Simulation summary

β-Si3N4(0001) surface terminated with 6.0 NH2 and 6.0 NH per nm², band of the antisymmetric C-H stretch of CH3 bonded to N (the higher in wavenumber of 2 such; 2 modes per cell) at the reacting site before the step N-Hf(NH2)(NMe2)2* + NH3 → N-Hf(NH2)2(NMe2)* + HNMe2 (earlier: Hf(NMe2)4 binds at N-H and loses NMe2 as HNMe2, then NH3 replaces the grafted group's NMe2 with NH2, releasing HNMe2), lateral cell size 1.5 nm²
functional: rev-vdW-DF2
remark: such values missed their lab check in r2SCAN+rVV10
harmonic wavenumber (intensity-weighted mean): 2987 cm-1

bare wurtzite ZnO(10-10), ordered monolayer of the phosphonic acid C12H11O3P (R-PO(OH)2 → RPO3H* + H*, R = biphenyl-4-yl, H* on a surface anion), 3.98 molecules per nm², 2 per cell
functional: rev-vdW-DF2
remark: this kind of calculation missed its lab check; such changes were mostly too negative; protons moved, so the layer isn't quite the equation's product
change in work function on coating (the step in the vacuum level, with no band bending): -0.57 eV